Computed values

Within MACE-MPA-0 (machine-learned potential), Sc4SiTe3 (I4/mmm) is found to have a bulk modulus B0 of 63 GPa.
1T-NbS2 (P-3m1) was studied in HSE06+D3(BJ), where its bulk modulus B0 equals 60 GPa. When NbS2 (phase not stated) is measured, the bulk modulus is 57 GPa.